Simulation summary

low-density amorphous InGaZnO₄ (4.75 g/cm³), Ga atom (neighbours O at 1.81, 1.84 and 1.92 Å; H at 1.63 Å; nearest metal Zn at 2.95 Å; 1.63 Å from the defect) at an O vacancy holding one H (charge +1; as H on metal; the missing O was bonded to 2 Ga and 1 Zn; nearest metals Zn at 2.0 Å, Ga at 2.5 Å, Ga at 3.3 Å, In at 3.6 Å and In at 3.7 Å) | HSE06 ΔSCF on r2SCAN geometries (remark: not checked against measurements; a learned potential made the glass; includes a lasting rearrangement of the glass; without the cell's charged background, about 0.2 eV higher per unit of positive charge) | core-level Ga 2p binding-energy shift (relative to its element's mean in the defect-free film) 0.49 eV